According to HSE06-D3(BJ)//r2SCAN+rVV10, the reaction O-H* + Ru(tmm)(CO)3 → O-Ru(CO)3(tmm·H)* (Ru(tmm)(CO)3 = tricarbonyl(trimethylenemethane)ruthenium) at a full inhibitor layer of (dimethylamino)dimethyl(3,3,3-trifluoropropyl)silane (bound by SiMe2(C2H4CF3)(NMe2) + H* → SiC5H10F3* + C2H7N; 0.7 per nm²) on amorphous SiO2 with a methylated surface, used as a model of SiOCH, having 2.8 Si-CH3 and 1.4 OH per square nanometer (surface cell area 1.45 nm²) (remark: not checked against measurements; an unconfirmed saddle; one patch of a glass that a learned potential made; the slab may have a lower form) has an apparent activation energy relative to the separated reactants of 1.61 eV, an energy barrier with respect to the adsorbed state of 2.24 eV and an E_TS(inhibited) − E_TS(uninhibited), each at its best site of 1.17 eV.